DFT results

* sodium antimonite (#61): r²SCAN calculated band gap 3.66 eV
* HgMg2Se3 (#36): r2SCAN+rVV10 calculated band gap 1.86 eV
* NaPb3Cl7 (Cmcm): HSE calculated band gap 4.33 eV
* BiNi2Ho5 (#140): r²SCAN (remark: 4f levels left out) calculated band gap 0.00 eV
* Cu16In8Al7SbSe16S16 (P1), no spin: r2SCANh calculated band gap 1.47 eV
* Pd21Mn11 (#123): GGA-PBEsol calculated band gap 0.00 eV
* MoAl7Y24O48 (#1): r²SCAN calculated band gap 1.37 eV
* MoK2F5 (#15): HSE calculated band gap 3.99 eV